Compound  Space group  observed  Functional  Result
tungsten mononitride (WN)  Pnma, no. 62  WN (phase not stated): formation enthalpy = -24 kJ/mol, or -0.124 eV/atom  r2SCAN  formation energy -0.27 eV atom⁻¹
Ge2TeSe  R-3m, no. 166  -  r2SCAN+rVV10  calculated band gap 0.20 eV